Crystal & Space group & System & Functional & Cell parameter a [angstrom] & Lattice parameter c [angstrom] & Volumetric mass density [g/cm³] & Average nearest-neighbor distance [angstrom] & Minimum first-shell coordination distance d$_{min}$ of Sn [angstrom] & Longest Sn bond length in the first coordination shell [angstrom] \\
\hline
ordered Sn$_{0.5}$Ge$_{0.5}$Se & R-3m & under biaxial strain of +0.5% in the (0001) plane & PBEsol & 4.078 & 19.89 & 6.075 & 2.846 & 2.950 & 2.950 \\